Computed values

Compound & System & Functional & Remark & two-surface average ionization energy (IE) [eV] & E_vac − E_CBM averaged over both faces [eV] & Calculated band gap (counting any surface states) [eV] \\
\hline
isolated slab with 6 metal-atom layers built from bulk P21/c HfO2 in the (001) orientation & 1 × (O → 2 F) per face per cell, cell area 26 Å² & HSE06 on r²SCAN+rVV10 geometries & not checked against measurements; the k-mesh can miss a band edge & 8.30 & 2.69 & 5.6 \\